hexagonal La2O2S (space group P-3m1), +1.5% biaxial strain in the (0001) plane / DFT (LDA) / hole mass (harmonic mean over directions) 1.514 m_e
La2O2Te (space group I4/mmm, no. 139), (001) biaxial strain, ε = +4.5% / DFT-PBEsol / hole mass (harmonic mean over directions) 0.538 m_e / energy relative to the unstrained cell 39.92 meV/atom / mean in-plane stress, positive in tension 6.260 GPa
MgZnO2 (space group P3m1, no. 156), +4.5% uniaxial deformation along [0001] / PBEsol+D3 (remark: doubtful) / hole mass (harmonic mean over directions) 0.756 m_e
HGaO2 (space group Pnnm), on the lattice of HAlO2 / DFT-PBEsol (remark: doubtful) / hole mass (harmonic mean over directions) 1.423 m_e
ScAlN2 (space group P4/mmm, no. 123), ε = +3.6% along [110], all other strain components zero / DFT-PBE / hole mass (harmonic mean over directions) 0.303 m_e / energy relative to the unstrained cell 13.47 meV/atom / uniaxial stress, positive in tension 11.26 GPa
MoSeTe (space group R3m, no. 160) / PBE+D3(BJ) / hole mass (harmonic mean over directions) 1.061 m_e / shear modulus (Hill average) 37.35 GPa / Young's modulus (Hill average) 90.94 GPa / elastic constant C11 158.7 GPa / elastic constant C12 37.00 GPa
c-BP, at a pressure of 6 GPa / GFN1-xTB (tight binding) / hole mass (harmonic mean over directions) 0.241 m_e
CuBr (space group P63mc, no. 186) / DFT-PBEsol / hole mass (harmonic mean over directions) 0.426 m_e / shear modulus (Hill average) 12.77 GPa / Young's modulus (Hill average) 35.52 GPa / elastic constant C11 70.15 GPa / elastic constant C12 46.87 GPa; vs experiment: CuBr (F-43m): hole mass = 1.4 m_e (weighted average)